GaEt3 adsorbed on α-cristobalite SiO2(101) with 2.4 OSiMe3 and 2.4 OH per nm² (coverage 0.61 per nm², intact) was studied in r2SCAN+rVV10 (remark: distant slab atoms move, so it may depend on the cell's size; one of several forms of this termination), where its shortest nonbonded distance from Ga of the adsorbed species to H of the substrate surface equals 2.39 angstrom and its largest Ga-C bond length change upon adsorption equals 0.015 angstrom.